Computed values

gas-phase dissociative electron attachment e⁻ + LaMe2 → LaMe⁻ + CH3
functional: CCSD(T)//ωB97X-D3(BJ)
remark: not checked against measurements
thermodynamic threshold (T = 0 K): 1.74 eV

dissociative attachment process e + AsO2Br → Br⁻ + AsO2 in the gas phase
functional: CCSD(T)//ωB97X-D3(BJ)
remark: not checked against measurements
thermodynamic threshold (T = 0 K): -1.15 eV

gas-phase dissociative electron attachment e⁻ + InMe2(OPh) → InMe2 + OPh⁻
functional: r2SCAN-D4//ωB97X-D3(BJ)
remark: not checked against measurements
thermodynamic threshold (T = 0 K): 0.55 eV

gas-phase dissociative ionization e⁻ + c-C4H3F5 → C4H3F4 (SMILES F[C]1CC(F)C1(F)F) + F⁺ + 2 e⁻, parent molecule: 1,1,2,2,3-pentafluorocyclobutane
functional: ωB97M-V//ωB97X-D3(BJ)
thermodynamic threshold (T = 0 K): 22.53 eV

gas-phase dissociative ionization e⁻ + Mo(NtBu)2(NMe2)2 → Mo(NtBu)(NMe2)2⁺ + NtBu + 2 e⁻
functional: PBE0-D3(BJ)//ωB97X-D3(BJ)
remark: not checked against measurements
thermodynamic threshold (T = 0 K): 10.28 eV

gas-phase EI fragmentation WF3Cl3 + e⁻ → [WF2Cl3]⁺ + F + 2e⁻
functional: r2SCAN-D4//ωB97X-D3(BJ)
remark: not checked against measurements
thermodynamic threshold (T = 0 K): 12.83 eV

gas-phase EI fragmentation GeCl3I + e⁻ → [GeCl3]⁺ + I + 2e⁻
functional: ωB97M-V//ωB97X-D3(BJ)
remark: not checked against measurements
thermodynamic threshold (T = 0 K): 10.91 eV

dissociative attachment process e + GeH2(C2H4) → H⁻ + GeH(C2H4) in the gas phase
functional: ωB97M-V//ωB97X-D3(BJ)
remark: not checked against measurements
thermodynamic threshold (T = 0 K): 2.06 eV